Within DFT-PBE, NiMnBa$_{2}$O$_{6}$ (P4/mmm) is found to have a lattice constant a of 3.929 angstrom, a c of 8.105 angstrom, a density of 6.428 g/cm³ and a mean nearest-neighbour (NN) spacing of 2.107 angstrom.